First-principles data

When Ru2CuAl3 [P4/mmm] is calculated with SOGGA (remark: doubtful: it includes the strain energy of another functional's geometry), the ΔHf is -0.55 eV atom⁻¹.

We ran PBEsol on monoclinic Na6CdGe2 [C2/m] and found that its ΔHf is -0.09 eV atom⁻¹.

We ran SevenNet-0 (machine-learned potential) on rhombohedral CaMgSn2O6 [R3] and found that its ΔHf is -2.20 eV atom⁻¹.

When Sc3S2 [R-3m] is calculated with LDA (remark: doubtful: it includes the strain energy of another functional's geometry), the ΔHf is -1.78 eV atom⁻¹.